Computed values

According to rev-vdW-DF2//r²SCAN+rVV10, the reaction O-Mo(NtBu)2(NMe2)* + H2O + H2O → O-Mo(NtBu)2(OH)* + HNMe2 + H2O (co-reactant's ligand exchange; following O-H* + Mo(NtBu)2(NMe2)2 → O-Mo(NtBu)2(NMe2)* + HNMe2; the grafted Mo is bonded to one O of the surface) on α-cristobalite SiO2(101) with single silanols (one OH per surface Si) at 4.9 per nm² (1.63 nm² surface cell) (remark: r2SCAN+rVV10 missed its lab check on barriers) has an Ea (relative to the adsorbed state) of 0.03 eV, a saddle-point energy relative to the separated reactants of -0.60 eV, an Ea,rev (from adsorbed products) of 0.67 eV and an overall energy barrier including desorption (largest rise from any state to a later one) of 1.53 eV.
According to r²SCAN, Mg on Ag's site at the top of the slip by 1/6[11-2] on (111) in Ag (space group Fm-3m) has a QTAIM charge of Mg in the site adjacent to the fault plane of 1.56 e, a nearest-neighbor distance of Mg on the site nearest the fault plane of 2.834 Å, a Bader charge on Mg in the bulk-like region far from the fault of 1.57 e, a Mg nearest-neighbour distance far from the fault plane of 2.902 Å and a relaxation volume at a bulk-like site far from the fault plane of 0.6 Å³.
According to B2GP-PLYP-D3(BJ)//ωB97X-D3(BJ), the gas-phase dissociative ionization e⁻ + CF3SO3H → CF3SO2⁺ (as loosely held pieces) + OH + 2 e⁻ (parent molecule: trifluoromethanesulfonic acid) (remark: not checked against measurements) has a thermochemical threshold at 0 K of 13.03 eV.
According to LDA, rutile TiO2 with 1 Hf for Ti in 8 formula units ((110) film clamped to the lattice of SnO2, space group Cm, the ideal rutile cell's axes a ≤ b, single domain at 0 K and fixed strain) (remark: the same calculation in r2SCAN+rVV10 missed its lab check; functionals give different space groups; for one orientation of the dopants; the cell is polar, so this may be a frozen ferroelectric's response; undoped rutile TiO2 comes out much too soft) has an avg. static dielectric constant κ of 124, a static dielectric constant εs normal to the film plane of 90.1, a static κ along the a axis of 78.4, a b-axis static k value of 78.4 and a zero-frequency relative permittivity for E ∥ c of 214.